ordered Sc₀.₇₅In₀.₂₅N (space group I4/mmm, #139), +1% strain applied along the [001] axis by vdW-DF-C09 -> theoretical band-gap energy 0.60 eV
Cs2SeF2Cl4 (space group I4/mmm), +2.25% uniaxial strain along [110], other dimensions held by PBEsol -> theoretical band-gap energy 2.65 eV